Simulation summary

| crystal | space group | case | functional | migration energy for vacancy-mediated Ti diffusion along the most favorable pathway [eV] |
|---|---|---|---|---|
| Sc3Ti2Ge3 | P63/mcm | ion: Ti, by: vacancy, directions: 1 | r²SCAN (on a learned potential's structures, which DFT didn't relax again where its forces were small, with any size correction from that potential's own relaxations) | 1.70 |